Computed values

r2SCAN+rVV10 gives Na₂TcBr₆ (P2₁/c, monoclinic) a mean Bader basin volume (Na) of 9.9 Å³, a mean Bader basin volume (Tc) of 13.8 Å³ and a mean Bader basin volume (Br) of 35.0 Å³.
DFT (r2SCAN) gives Hf₄Nb₂Sn₃C₃ (C2/c, monoclinic) a band centre from the Fermi level (filled shells, Sn 5p) of -3.63 eV, an electrons per atom (filled shells, C 2p) of 3.3 and a band centre from the Fermi level (filled shells, C 2p) of -4.23 eV.
hybrid DFT (HSE06) gives RbMnSeCl₆ (P1, triclinic) a computed least direct gap of 1.38 eV.
r2SCAN+rVV10 predicts that C₈H₁₀CuN₆S₂ (P1̄, triclinic) has a hole mass (at 24° from b) of 14 m_e, a hole mass (at 18° from [11−1]) of 36 m_e and a hole mass (at 28° from a) of 42 m_e.